Calculated properties

r2SCAN+rVV10 shifted to the HSE06 gap predicts that Cs3Rb2KH6 (space group C2/m) has an onset of direct absorption at 1 per μm of 3.49 eV, a calculated onset above band gap of 0.05 eV, an onset of direct absorption at 10 per μm of 3.99 eV, a direct absorption at 589 nm of 0.00 per μm and an efficiency of an ideal solar cell 0.5 μm thick by direct absorption of 1.3 %.

r2SCAN+rVV10 shifted to the HSE06 gap predicts that Li₄IBr₂Cl (space group Pmn2₁) has an onset of direct absorption at 1 per μm of 5.98 eV, a calculated onset above band gap of 0.04 eV, an onset of direct absorption at 10 per μm of 6.63 eV, a direct absorption at 589 nm of 0.00 per μm and an efficiency of an ideal solar cell 0.5 μm thick by direct absorption of 0.0 %.

r2SCAN+U shifted to the HSE06 gap predicts that VRb₂O₃ (space group Cmcm) has an onset of direct absorption at 1 per μm of 3.83 eV, a calculated onset above band gap of 0.36 eV, an onset of direct absorption at 10 per μm of 3.89 eV, a direct absorption at 589 nm of 0.00 per μm and an efficiency of an ideal solar cell 0.5 μm thick by direct absorption of 0.3 %.

r2SCAN+U+rVV10 shifted to the HSE06 gap gives Fe2PdCl8 (space group C2/m) an onset of direct absorption at 1 per μm of 3.20 eV, a calculated onset above band gap of 0.33 eV, an onset of direct absorption at 10 per μm of 3.58 eV, a direct absorption at 589 nm of 0.00 per μm and an efficiency of an ideal solar cell 0.5 μm thick by direct absorption of 3.7 %.

r2SCAN+rVV10 shifted to the HSE06 gap gives LaKSe₂ (space group P6₃/mmc) an onset of direct absorption at 1 per μm of 3.33 eV, a calculated onset above band gap of 0.38 eV, an onset of direct absorption at 10 per μm of 3.47 eV, a direct absorption at 589 nm of 0.00 per μm and an efficiency of an ideal solar cell 0.5 μm thick by direct absorption of 1.8 %.

r2SCAN shifted to the HSE06 gap gives Ba2(HF2)(PF6)F2 (space group P-1) an onset of direct absorption at 1 per μm of 8.77 eV, a calculated onset above band gap of 0.39 eV, an onset of direct absorption at 10 per μm of 10.36 eV, a direct absorption at 589 nm of 0.00 per μm and an efficiency of an ideal solar cell 0.5 μm thick by direct absorption of 0.0 %.

r2SCAN shifted to the HSE06 gap predicts that RhIn₂K₃O₆ (space group C2/m) has an onset of direct absorption at 1 per μm of 3.77 eV, a calculated onset above band gap of 0.44 eV, an onset of direct absorption at 10 per μm of 5.38 eV, a direct absorption at 589 nm of 0.00 per μm and an efficiency of an ideal solar cell 0.5 μm thick by direct absorption of 0.4 %.

r2SCAN+U shifted to the HSE06 gap gives Fe₂Cs₄O₅ (space group C2/c) an onset of direct absorption at 1 per μm of 4.04 eV, a calculated onset above band gap of 0.15 eV, an onset of direct absorption at 10 per μm of 4.24 eV, a direct absorption at 589 nm of 0.00 per μm and an efficiency of an ideal solar cell 0.5 μm thick by direct absorption of 0.0 %.

r2SCAN+rVV10 shifted to the HSE06 gap predicts that C₁₈H₃₄N₄O₆ (space group P1̄) has an onset of direct absorption at 1 per μm of 4.93 eV, a calculated onset above band gap of 0.00 eV, an onset of direct absorption at 10 per μm of 5.21 eV, a direct absorption at 589 nm of 0.00 per μm and an efficiency of an ideal solar cell 0.5 μm thick by direct absorption of 0.0 %.

r2SCAN shifted to the HSE06 gap predicts that Hg₂NaRb₃H₈ (space group P3̄m1) has an onset of direct absorption at 1 per μm of 4.33 eV, a calculated onset above band gap of 0.19 eV, an onset of direct absorption at 10 per μm of 4.70 eV, a direct absorption at 589 nm of 0.00 per μm and an efficiency of an ideal solar cell 0.5 μm thick by direct absorption of 0.0 %.

r2SCAN shifted to the HSE06 gap+SOC predicts that Sr₂O₂H₂ICl (space group P3m1) has an onset of direct absorption at 1 per μm of 5.28 eV, a calculated onset above band gap of 1.24 eV, an onset of direct absorption at 10 per μm of 5.89 eV, a direct absorption at 589 nm of 0.00 per μm and an efficiency of an ideal solar cell 0.5 μm thick by direct absorption of 0.0 %.

r2SCAN shifted to the HSE06 gap predicts that glaserite-type Rb₃LuP₂O₈ has an onset of direct absorption at 1 per μm of 7.54 eV, a calculated onset above band gap of 0.99 eV, an onset of direct absorption at 10 per μm of 7.92 eV, a direct absorption at 589 nm of 0.00 per μm and an efficiency of an ideal solar cell 0.5 μm thick by direct absorption of 0.0 %.

r2SCAN shifted to the HSE06 gap predicts that LaAgCdF6 (space group P42nm) has an onset of direct absorption at 1 per μm of 5.16 eV, a calculated onset above band gap of 0.93 eV, an onset of direct absorption at 10 per μm of 7.48 eV, a direct absorption at 589 nm of 0.00 per μm and an efficiency of an ideal solar cell 0.5 μm thick by direct absorption of 0.0 %.

r2SCAN+rVV10 shifted to the HSE06 gap predicts that N₅H₁₆RhO₃Cl₆ (space group R32) has an onset of direct absorption at 1 per μm of 3.68 eV, a calculated onset above band gap of 0.22 eV, an onset of direct absorption at 10 per μm of 4.80 eV, a direct absorption at 589 nm of 0.00 per μm and an efficiency of an ideal solar cell 0.5 μm thick by direct absorption of 0.8 %.

r2SCAN shifted to the HSE06 gap predicts that ThLiNSe (space group R3̄m) has an onset of direct absorption at 1 per μm of 3.65 eV, a calculated onset above band gap of 0.92 eV, an onset of direct absorption at 10 per μm of 4.28 eV, a direct absorption at 589 nm of 0.00 per μm and an efficiency of an ideal solar cell 0.5 μm thick by direct absorption of 2.5 %.

r2SCAN+U shifted to the HSE06 gap predicts that Cu₃NiO₉P₂ (space group P2₁/c) has an onset of direct absorption at 1 per μm of 3.65 eV, a calculated onset above band gap of 0.07 eV, an onset of direct absorption at 10 per μm of 3.92 eV, a direct absorption at 589 nm of 0.00 per μm and an efficiency of an ideal solar cell 0.5 μm thick by direct absorption of 0.7 %.

r2SCAN+U shifted to the HSE06 gap predicts that PbCoS₂O₈ (space group C2/m) has an onset of direct absorption at 1 per μm of 5.72 eV, a calculated onset above band gap of 0.92 eV, an onset of direct absorption at 10 per μm of 6.44 eV, a direct absorption at 589 nm of 0.00 per μm and an efficiency of an ideal solar cell 0.5 μm thick by direct absorption of 0.0 %.

r2SCAN shifted to the HSE06 gap predicts that CuRb₆Si₂O₈ (space group P1̄) has an onset of direct absorption at 1 per μm of 3.77 eV, a calculated onset above band gap of 0.01 eV, an onset of direct absorption at 10 per μm of 5.38 eV, a direct absorption at 589 nm of 0.00 per μm and an efficiency of an ideal solar cell 0.5 μm thick by direct absorption of 0.1 %.

r2SCAN+rVV10 shifted to the HSE06 gap gives BN (space group P6₃/mmc) an onset of direct absorption at 1 per μm of 5.42 eV, a calculated onset above band gap of 0.66 eV, an onset of direct absorption at 10 per μm of 5.92 eV, a direct absorption at 589 nm of 0.00 per μm and an efficiency of an ideal solar cell 0.5 μm thick by direct absorption of 0.0 %.

r2SCAN+U+rVV10 shifted to the HSE06 gap predicts that vivianite-type Co₃(PO₄)₂·8H₂O has an onset of direct absorption at 1 per μm of 4.92 eV, a calculated onset above band gap of 0.68 eV, an onset of direct absorption at 10 per μm of 7.10 eV, a direct absorption at 589 nm of 0.00 per μm and an efficiency of an ideal solar cell 0.5 μm thick by direct absorption of 0.0 %.

r2SCAN shifted to the HSE06 gap gives Sc3IrO6 (space group R-3) an onset of direct absorption at 1 per μm of 4.02 eV, a calculated onset above band gap of 0.15 eV, an onset of direct absorption at 10 per μm of 4.22 eV, a direct absorption at 589 nm of 0.00 per μm and an efficiency of an ideal solar cell 0.5 μm thick by direct absorption of 0.0 %.

r2SCAN+U shifted to the HSE06 gap predicts that MoTaHfO₆ (space group P3̄1c) has an onset of direct absorption at 1 per μm of 3.10 eV, a calculated onset above band gap of 0.07 eV, an onset of direct absorption at 10 per μm of 3.37 eV, a direct absorption at 589 nm of 0.00 per μm and an efficiency of an ideal solar cell 0.5 μm thick by direct absorption of 3.4 %.

r2SCAN shifted to the HSE06 gap gives Rb2Mg2TeO6 (space group C2/m) an onset of direct absorption at 1 per μm of 5.31 eV, a calculated onset above band gap of 0.51 eV, an onset of direct absorption at 10 per μm of 5.74 eV, a direct absorption at 589 nm of 0.00 per μm and an efficiency of an ideal solar cell 0.5 μm thick by direct absorption of 0.0 %.

r2SCAN shifted to the HSE06 gap predicts that NbNaK₂O₄ (space group I4̄) has an onset of direct absorption at 1 per μm of 6.30 eV, a calculated onset above band gap of 0.63 eV, an onset of direct absorption at 10 per μm of 6.60 eV, a direct absorption at 589 nm of 0.00 per μm and an efficiency of an ideal solar cell 0.5 μm thick by direct absorption of 0.0 %.

r2SCAN+rVV10 shifted to the HSE06 gap predicts that InBr₂F (space group C2/m) has an onset of direct absorption at 1 per μm of 4.14 eV, a calculated onset above band gap of 0.23 eV, an onset of direct absorption at 10 per μm of 4.76 eV, a direct absorption at 589 nm of 0.00 per μm and an efficiency of an ideal solar cell 0.5 μm thick by direct absorption of 0.0 %.

r2SCAN+rVV10 shifted to the HSE06 gap gives Cs2AgNbSe4 (space group Fddd) an onset of direct absorption at 1 per μm of 2.83 eV, a calculated onset above band gap of 0.16 eV, an onset of direct absorption at 10 per μm of 3.07 eV, a direct absorption at 589 nm of 0.00 per μm and an efficiency of an ideal solar cell 0.5 μm thick by direct absorption of 6.3 %.

r2SCAN+rVV10 shifted to the HSE06 gap predicts that GeBrF (space group P2₁/m) has an onset of direct absorption at 1 per μm of 3.62 eV, a calculated onset above band gap of 0.31 eV, an onset of direct absorption at 10 per μm of 3.69 eV, a direct absorption at 589 nm of 0.00 per μm and an efficiency of an ideal solar cell 0.5 μm thick by direct absorption of 0.7 %.

r2SCAN shifted to the HSE06 gap predicts that InLaO₃ (space group R3̄c) has an onset of direct absorption at 1 per μm of 4.89 eV, a calculated onset above band gap of 0.44 eV, an onset of direct absorption at 10 per μm of 5.43 eV, a direct absorption at 589 nm of 0.00 per μm and an efficiency of an ideal solar cell 0.5 μm thick by direct absorption of 0.0 %.

r2SCAN shifted to the HSE06 gap gives K₂CdO₁₀Se₂ (space group P1̄) an onset of direct absorption at 1 per μm of 4.11 eV, a calculated onset above band gap of 0.11 eV, an onset of direct absorption at 10 per μm of 6.88 eV, a direct absorption at 589 nm of 0.00 per μm and an efficiency of an ideal solar cell 0.5 μm thick by direct absorption of 0.0 %.

r2SCAN+rVV10 shifted to the HSE06 gap predicts that C₆H₄AgN₃O₃ (space group P1̄) has an onset of direct absorption at 1 per μm of 3.37 eV, a calculated onset above band gap of 0.11 eV, an onset of direct absorption at 10 per μm of 3.64 eV, a direct absorption at 589 nm of 0.00 per μm and an efficiency of an ideal solar cell 0.5 μm thick by direct absorption of 1.8 %.

r2SCAN shifted to the HSE06 gap predicts that RbHP₂O₆ (space group C2/c) has an onset of direct absorption at 1 per μm of 7.94 eV, a calculated onset above band gap of 0.70 eV, an onset of direct absorption at 10 per μm of 9.21 eV, a direct absorption at 589 nm of 0.00 per μm and an efficiency of an ideal solar cell 0.5 μm thick by direct absorption of 0.0 %.

r2SCAN+U shifted to the HSE06 gap gives CoBa₂O₄ (space group Cmcm) an onset of direct absorption at 1 per μm of 3.27 eV, a calculated onset above band gap of 0.13 eV, an onset of direct absorption at 10 per μm of 3.82 eV, a direct absorption at 589 nm of 0.00 per μm and an efficiency of an ideal solar cell 0.5 μm thick by direct absorption of 2.5 %.